r2SCAN+D3(BJ)-ATM gives a neutral Hf-on-V antisite in Hf5VC2N4 (space group P3m1) (48-atom cell, from the pure elements) (remark: doubtful: it includes the strain energy of another functional's geometry) a formation energy E_f of -1.7 eV.
SG4 predicts that a neutral Mo-on-Nb antisite defect in NbMo5 intermetallic (space group C2/m, no. 12) (36-atom cell) has a density of states within about 0.4 eV of the Fermi energy of 0.580 states/eV per atom.
MACE-MPA-0 (machine-learned potential) gives a neutral S vacancy (site 2 of 4) in Zn7S4Te3 (space group R3m, no. 160) (42-atom cell, from the pure elements) a formation energy E_f of 3.7 eV.
DFT (PBEsol) predicts that Ti3NbFe2 intermetallic (space group P4/mmm, no. 123) (remark: without LO-TO splitting) has a highest optical phonon frequency at Γ of 347 cm-1.
r2SCAN meta-GGA predicts that the (100) face of magnesium gold gallium selenide Mg2AuGaSe4 (space group I-42m, no. 121) (11.9 Å film) has a surface energy of 0.5 J/m^2.
DFT (PBEsol) predicts that the yttrium scandium aluminum nitride YScAlN3 (space group Cm, no. 8) has a bulk modulus B_0 of 167 GPa.
r2SCAN+D3(BJ) predicts that Sb3AsSe6 (space group P21/m, no. 11) (remark: doubtful: the gap is so narrow that the bands may be crossed or inverted) has a computed E_gap of 0.1 eV.
PET-OMat-S+D3(BJ) (machine-learned potential) predicts that Rb2NiBi2 intermetallic (space group Cmcm, no. 63) has a volume per atom of 34 Å^3/atom.
WC predicts that the (010) face of barium copper bismuth telluride BaCuBiTe3 (space group P21/m, no. 11) (13.2 Å film) (remark: doubtful: it includes the strain energy of another functional's geometry) has a surface energy of 0.5 J/m^2.
HSE06 hybrid DFT predicts that a neutral Cu-on-Ge antisite defect in copper aluminum germanide CuAlGe (space group F-43m, no. 216) (24-atom cell) has a density of states within about 0.4 eV of the Fermi energy of 0.237 states/eV per atom.
WC predicts that Al4PAsSb2 (space group Amm2, no. 38) has an electron effective mass of 0.17 m₀.
r2SCAN+rVV10 predicts that the (110) face of Pd2GeSi (space group P4mm, no. 99) (4.8 Å film) (remark: doubtful: it includes the strain energy of another functional's geometry) has a surface energy of 1.0 J/m^2.
rMS-RPBEl gives a (010) film of PtPd4Bi (about 8 Å thick (on the ordered crystal's own axes)) a density of states within about 0.2 eV of the Fermi energy of 0.965 states/eV per atom.
DFT (PBEsol) gives the (100) surface of Mg6CuZn (space group I4/mmm) (6.6 Å film) a density of states within about 0.2 eV of the Fermi energy of 0.449 states/eV per atom.
vdW-DF2 predicts that RhPCl2 (space group P3m1) has a Voigt–Reuss–Hill shear modulus of 16.49 GPa, a Young's modulus (Voigt–Reuss–Hill average) of 42.91 GPa, an elastic constant C11 of 95.26 GPa, an elastic constant C12 of 29.32 GPa and an elastic constant C13 of 13.59 GPa.
r2SCAN meta-GGA predicts that the (100) face of TiMo2Ga2 intermetallic (space group P4/mbm, no. 127) (10.0 Å film) has a surface energy of 2.8 J/m^2.
HSEsol gives the (11-20) face of PtCu6 intermetallic (space group R-3, no. 148) (10.2 Å film) (remark: doubtful: it includes the strain energy of another functional's geometry) a surface energy of 1.8 J/m^2.
GFN1-xTB (tight binding) gives a neutral Se-on-S antisite defect (next to 1 Ta and 2 W) in TaW3S4Se4 (space group Pmm2, no. 25) (24-atom cell) a density of states within about 0.4 eV of the Fermi energy of 0.355 states/eV per atom.
DFT (PBEsol) gives the zirconium titanium nitride Zr5Ti3N8 (space group Cmm2, no. 35) a density of states within about 0.4 eV of the Fermi energy of 0.374 states/eV per atom.
HISS gives the chromium silver zinc telluride Cr4AgZnTe8 (space group F-43m, no. 216) a computed E_gap of 0.0 eV.
HSE06 hybrid DFT gives Fe5Ir (space group P4/mmm) a net magnetization of 2.6 Bohr magnetons per atom.
DD-RSH-CAM gives Sb substituting for Ni in H2NiC2N4 (space group Pnnm) (1 in 4) a computed ε(lowest unoccupied) − ε(highest occupied) of 1.927 eV, a total spin moment m_s of the cell of 5 Bohr magnetons and a maximum site-projected spin moment of 1.832 Bohr magnetons.
PET-MAD-S 1.6 (machine-learned potential) gives the (11-20) face of In3Al2PSb4 (space group R3m, no. 160) (8.8 Å film) a surface energy of 0.5 J/m^2.
r2SCAN meta-GGA predicts that the scandium cadmium nitride Sc25Cd2N27 (space group I4/mmm, no. 139) (middle pair) has a minimum distance between the two cadmium atoms of 4.572 angstrom.